First-principles data

We ran r2SCAN+rVV10 on aluminum iridium chloride (AlIrCl₆) [C2/c, monoclinic] and found that its density is 3.42 g/cm³, its energy above competing phases is 63 meV/atom and its cohesive energy is 3.64 eV/atom. When the (100) facet of intermetallic NaLaNi₄In₄ [P2/m, monoclinic] is calculated with r²SCAN, the adsorption energy of whole CO in r2SCAN is -1.14 eV.